Computed values

| formula | symmetry | theory | crystal density [g/cm^3] | energy above the convex hull of competing phases [meV atom⁻¹] | cohesive energy (E_coh) [eV per atom] | total DOS at the Fermi energy [per eV per atom] |
|---|---|---|---|---|---|---|
| rhombohedral MnCo3Se2S6 | R-3 | r2SCAN | 5.05 | 66 | 3.80 | 0.30 |